## HfZr₂NbN₄ in Cmmm, +0.75% isotropic strain within the (001) plane
PBEsol results
volume: 11.5 Å³/atom

## Hg₄SSe₂Te in Cm
Stillinger-Weber (force field) results
shear modulus (Hill average): 18.08 GPa
Young's modulus (Hill average): 48.60 GPa
Poisson's ratio (Hill average): 0.344
longitudinal speed of sound in a polycrystal: 3.060 km/s
transverse speed of sound in a polycrystal: 1.492 km/s
elastic Debye temperature: 163.1 K

## Re₃P₂S₃ in P6̄2m
PBE results
density of states within about 0.2 eV of the Fermi level: 0.760 states/eV per atom

## TaMn6Al3As3 in P-6m2, -1.2% biaxial strain in the (0001) plane
PBEsol results
volume: 13.2 Å³/atom